First-principles data

With hybrid DFT (HSE06), we obtain for CuAlTiS4 (copper aluminum titanium sulfide) (space group #74) a density of states within about 0.4 eV of the Fermi energy of 0.027 states/eV per atom.
Calculations on the (110) surface of Ba5Sr4Mg (space group P4/mmm) (12.3 Å film) with DFT (PBEsol) yield an electron work function of 2.47 eV.
Calculations on the (100) surface of Ta-W-Mo compound TaWMo4 (space group #65) (8.9 Å film) with DFT (r2SCAN) yield a γ_surf of 3.09 J m⁻².
Calculations on a (100) slab of Ni3Ge (nickel germanide) (about 9 Å thick, with Pd for the outermost Ni) with DFT (PBEsol) yield a density of states within about 0.2 eV of the Fermi energy of 0.612 states/eV per atom.
Calculations on the (110) Ge surface (space group #136) (9.2 Å film, hydrogen-capped) with DFT (r2SCAN) yield an electron affinity (EA) of 3.54 eV.
Calculations on the (100) Cu2Se3Si surface (space group #36) (17.2 Å film) with hybrid DFT (HSE06) yield a calculated band gap of 2.04 eV.
Calculations on a neutral In antisite on the Rh site (site 1 of 3) in Ca-Rh-In-Ga compound Ca2Rh4InGa3 (space group #115) (30-atom cell) with hybrid DFT (HSE06) yield a density of states within about 0.4 eV of the Fermi energy of 0.342 states/eV per atom.
Calculations on a neutral Te vacancy in CS3Te3Y8 (space group #166) (30-atom cell, from the pure elements) with r²SCAN+SOC (remark: doubtful: it includes the strain energy of another functional's geometry) yield an energy of formation of 3.71 eV.
Calculations on Ca2BiF (calcium bismuth fluoride) (space group #14) with DFT (PBEsol) yield an average volume per atom of 25.7 A^3/atom.
With r²SCAN+rVV10, we obtain for the (100) surface of FeBi2F8 (iron bismuth fluoride) (space group #12) (9.3 Å film) an electron affinity (EA) of 2.68 eV.
With hybrid DFT (HSE06), we obtain for Mg substituting for Cd in CdIn2O4 (space group I41/amd) (1 in 4) a calculated maximum bandgap in the neighbourhood of the Fermi energy of 2.771 eV and a calculated energy separation between the highest filled and lowest empty states of 2.771 eV.
With DFT (r2SCAN), we obtain for the (11-20) surface of CaHgO2 (space group P63/mmc) (7.1 Å film) an average nearest-neighbor distance of 2.037 angstrom, a vertical distance between the film's topmost and bottommost nuclei of 5.298 angstrom and a closest atom–atom distance of 1.955 angstrom.